According to r2SCAN+rVV10, Cd$_{2}$InBi$_{5}$(021) (space group Cm, monoclinic) has a surface energy σ of 0.47 J/m^2.

At the r2SCAN+rVV10 level, LuMoO$_{4}$ (space group C2/c, monoclinic) shows a modulus of rigidity of 79 GPa and a Young's modulus (Y) of 208 GPa.

At the DFT-r2SCAN level, SrYNi (space group Cmcm) shows a bulk modulus of 29 GPa.

According to DFT-r2SCAN, PmAu$_{5}$(111) (space group F-43m, cubic) has a surface energy σ of 0.94 J/m^2.